Calculated properties

Compound  Case  Theory  Remark  Suppression of the phonon thermal conductivity at 300 K [%]  Defect-induced thermal resistivity at 300 K [m K/kW]
beta-gallium oxide  S-for-O substitution, 3-coordinated O site (2 octahedral Ga neighbours), q = +2, off-center S, phonon–free-carrier scattering excluded, N_defect = 1×10²⁰ cm⁻³, averaged over directions  HSE06 (partly with r2SCAN force constants) + T-matrix and Boltzmann transport  the same calculation in r2SCAN missed its lab check on dopants that give free carriers; the defect's scattering is probably a little low; probably a little high, from the phonon mesh  19  15